(110) Zr$_6$AuBi surface (Pm$\bar{3}$, #200), terminated by a half layer of AuBi over 2 Zr
functional: DFT-r2SCAN
work function: 3.78 eV

(10$\bar{1}$1) Ba$_2$MnIr$_3$O$_{12}$ surface (R$\bar{3}$m, #166), terminated by O over 2 O
functional: DFT-r2SCAN
work function: 5.50 eV

(101) Ta$_4$Nb$_5$In surface (P4/mmm, #123), terminated by TaNb over TaNb and NbIn
functional: DFT-r2SCAN
work function: 3.76 eV

(100) MgPdSi surface (P2$_1$/c, #14), terminated by Pd over MgSi
functional: DFT-r2SCAN
work function: 4.41 eV

Y8SiAs4S3 (R-3m), (0001) surface, ending in SiS3 over 4 Y
functional: DFT-r2SCAN
work function: 5.90 eV

Ti2Co3Ga (P-3m1), (11-20) surface, ending in Ti2Co3Ga over Ti2Co3Ga
functional: DFT-r2SCAN
work function: 4.38 eV

Fe3Co4Ge (P4/mmm), (101) surface, ending in half a plane of Co over FeGe
functional: DFT-r2SCAN
work function: 4.07 eV

CdIn2SnAs4 (I-42m), (101) surface, ending in Cd over As
functional: r²SCAN+rVV10
work function: 4.05 eV

(001) CuMg$_4$O$_5$ surface (I4/mmm, #139), terminated by CuO over MgO
functional: DFT-r2SCAN
work function: 5.31 eV

(10$\bar{1}$0) HgGeTe surface (P3m1, #156), terminated by Te over Ge
functional: r²SCAN+rVV10
work function: 5.04 eV

(100) ZrCu$_2$Zn surface (Fm$\bar{3}$m, #225), terminated by ZrZn over 2 Cu
functional: DFT-r2SCAN
work function: 3.81 eV

(0001) CoAl$_6$Si$_2$ surface (P$\bar{6}$2m, #189), terminated by Al$_3$Si$_2$ over CoAl$_3$
functional: DFT-r2SCAN
work function: 4.53 eV

Zr4NbTe4 (I4/m), (110) surface, ending in Te over Zr
functional: DFT-r2SCAN
work function: 3.45 eV

(111) Heusler Ru$_2$MnSi surface, terminated by a half layer of Si over Ru
functional: DFT-r2SCAN
work function: 4.72 eV

(10$\bar{1}$0) SrYPd$_4$In$_2$ surface (P$\bar{6}$m2, #187), terminated by a half layer of In over SrPd$_2$
functional: DFT-r2SCAN
work function: 3.58 eV

(101) IrAl$_4$Ge surface (I4$_1$/amd, #141), terminated by Ge over 2 Al
functional: DFT-r2SCAN
work function: 4.92 eV